DFT results

When the reaction As-As + H2O → As-OH + H-As of one molecule with one As-As bond in vitreous As₂Se₃ (at one 2.57 Å bond picked as typical, with the attacked As bonded to 2 Se and 1 As, and the leaving As to 2 Se and 1 As at angles of 96° and 97° to the bond, in the product) is calculated with r²SCAN+rVV10 (remark: a learned potential made the glass), the d(As_attacked–As_leaving) is 4.77 Å, the separation between the As under attack and the incoming molecule's O is 1.79 Å, the d(O_molecule–H_transferred) is 2.26 Å and the distance of the transferred hydrogen atom from the leaving arsenic atom is 1.54 Å.